First-principles data

compound; symmetry; method; V/N [Å³/atom]
Y2NS; R-3m; r2SCAN; 18
orthorhombic Sc₃Rh₂Si₄; No. 62; r2SCAN; 16
rhombohedral PaSc₃Tc₃; No. 160; r2SCAN; 19
rhombohedral SrAu₈Bi₃; No. 160; r2SCAN; 22
trigonal CuAmSe₂; No. 156; r2SCAN; 24
monoclinic Ba₂Ni₄CuSi₄; No. 12; r2SCAN; 18
rhombohedral Na₄In₃RuO₈; No. 166; r2SCAN; 12
Rb3MnCl7; P4/mbm; r2SCAN+U+rVV10; 28
rhombohedral Cs₂NpTa₃O₁₂; No. 166; r2SCAN; 17
tetragonal MgZr₆Al; No. 123; r2SCAN; 22
triclinic NiVO₃; No. 2; r2SCAN+U; 10
CsTcF8; P4/nmm; r2SCAN; 16
orthorhombic HfNi₅; No. 65; r2SCAN; 12
tetragonal ordered Hf₁.₅Zr₀.₅Zn; No. 123; r2SCAN; 20
orthorhombic RbTlSnS₃; No. 63; r2SCAN+rVV10; 29
hexagonal HfBe₅; No. 191; r2SCAN; 10